According to r²SCAN+rVV10, La2Ga2Te (space group R-3m) has a mean Bader basin volume (La) of 24.1 Å³, a mean Bader basin volume (Ga) of 24.7 Å³ and a mean Bader basin volume (Te) of 40.9 Å³.

According to r²SCAN+U, Cr3Sb(PO4)4 (space group Pm) has a mean Bader basin volume (Cr) of 8.2 Å³, a mean Bader basin volume (Sb) of 14.9 Å³, a mean Bader basin volume (P) of 2.8 Å³ and a mean Bader basin volume (O) of 14.1 Å³.

At the r2SCAN meta-GGA level, LiYCu2As2 (space group P-3m1) shows a mean Bader basin volume (Li) of 3.3 Å³, a mean Bader basin volume (Y) of 15.3 Å³, a mean Bader basin volume (Cu) of 14.8 Å³ and a mean Bader basin volume (As) of 25.1 Å³.

According to r2SCAN meta-GGA, cubic Co5FeS8 (space group F-43m) has a mean Bader basin volume (Co) of 9.8 Å³, a mean Bader basin volume (Fe) of 12.7 Å³ and a mean Bader basin volume (S) of 18.9 Å³.

At the r2SCAN meta-GGA level, tetragonal CaHfO3 (space group I4/mcm) shows a mean Bader basin volume (Ca) of 12.6 Å³, a mean Bader basin volume (Hf) of 9.6 Å³ and a mean Bader basin volume (O) of 14.2 Å³.

According to r2SCAN meta-GGA, tetragonal AsO2Sc2 (space group I4/mmm) has a mean Bader basin volume (As) of 33.4 Å³, a mean Bader basin volume (Sc) of 9.7 Å³ and a mean Bader basin volume (O) of 11.5 Å³.

At the r2SCAN meta-GGA level, NiIr2 (space group C2/m) shows a mean Bader basin volume (Ni) of 10.0 Å³ and a mean Bader basin volume (Ir) of 14.8 Å³.

According to r2SCAN meta-GGA, rhombohedral CuGa2LaPd4 (space group R-3m) has a mean Bader basin volume (La) of 22.6 Å³, a mean Bader basin volume (Pd) of 19.3 Å³, a mean Bader basin volume (Cu) of 10.9 Å³ and a mean Bader basin volume (Ga) of 13.8 Å³.

According to r2SCAN meta-GGA, rhombohedral La2O12S3 (space group R-3c) has a mean Bader basin volume (La) of 19.8 Å³, a mean Bader basin volume (S) of 3.5 Å³ and a mean Bader basin volume (O) of 18.2 Å³.

At the r2SCAN meta-GGA level, tetragonal Ag6RaSe4 (space group I4/mmm) shows a mean Bader basin volume (Ag) of 20.4 Å³, a mean Bader basin volume (Ra) of 31.4 Å³ and a mean Bader basin volume (Se) of 26.7 Å³.

At the r2SCAN meta-GGA level, tetragonal Ir3Sm5 (space group P4/ncc) shows a mean Bader basin volume (Sm) of 20.2 Å³ and a mean Bader basin volume (Ir) of 32.4 Å³.

At the r2SCAN meta-GGA level, rhombohedral O21Ru6Sr7 (space group R3) shows a mean Bader basin volume (Sr) of 15.6 Å³, a mean Bader basin volume (Ru) of 10.0 Å³ and a mean Bader basin volume (O) of 12.1 Å³.